Simulation summary

Within r2SCAN meta-GGA, Zr2RuGe2 in P4/mbm (+0.5% [110] uniaxial strain) is found to have a DOS within ~0.2 eV of EF of 0.314 states/eV per atom, a strain energy of 0.353 meV/atom and a uniaxial stress σ (positive in tension) of 1.296 GPa.